| crystal | functional | remark | activation energy from the adsorbed reactant [eV] |
|---|---|---|---|
| Ru(C2H5)Cl(CO)3(ads) → Ru(C2H4)Cl(CO)3(ads) + H(ads) on the Ru(0001) surface | optB88-vdW//rev-vdW-DF2 | the same calculation in rev-vdW-DF2 missed its lab check; a ligand is bound by another atom than usual; further bonds break past the saddle | 1.17 |